{"compound": "NiAgAl3", "space_group": "P3m1", "system": "+1.2% (0001) biaxial strain", "method": "DFT (PBE)", "computed band gap [eV]": 0.00}